Calculated properties

tetragonal Bi1 Sb1 Sc2 Ti2 (I4mm, tetragonal), Sb-site Sn, 1-in-5 replacement / SG4 / electronic density of states near the Fermi level (within about 0.4 eV): 1.127 states/eV per atom
Cs2MoCl4I2 (I4/mmm), neutral Cl vacancy, 36-atom cell / PBEsol / electronic density of states near the Fermi level (within about 0.4 eV): 0.379 states/eV per atom / spin polarisation near the Fermi level: 95.90 % / total spin moment ms of the cell: 9 μB / highest spin magnetic moment among all atomic sites: 1.684 μB
tetragonal Au4 Ge3 Sr2 Zn1 (P-4m2, tetragonal) / MS-PBEl / electronic density of states near the Fermi level (within about 0.4 eV): 0.395 states/eV per atom
WC-type MoN (P-6m2) / optB88-vdW / electronic density of states near the Fermi level (within about 0.4 eV): 0.586 states/eV per atom
trigonal Hf1 N3 Y2 (P-3m1, trigonal), Hf-site Ta, 1-in-4 replacement / MS1 / electronic density of states near the Fermi level (within about 0.4 eV): 0.215 states/eV per atom
monoclinic Ta4 Ti4 W3 (C2/m, monoclinic) / GAM / electronic density of states near the Fermi level (within about 0.4 eV): 1.109 states/eV per atom
orthorhombic Ge1 Hf5 Sn2 Zr1 (Amm2, orthorhombic) / TM / electronic density of states near the Fermi level (within about 0.4 eV): 0.455 states/eV per atom / Hf6Sn2Ge–Zr6Sn2Ge mixing energy (P-62m endmembers as reference): 14.11 meV atom⁻¹
orthorhombic Al3 Pt1 Y4 (Pmm2, orthorhombic), Pt-site Ir, 1-in-4 replacement / r2SCAN / electronic density of states near the Fermi level (within about 0.4 eV): 0.774 states/eV per atom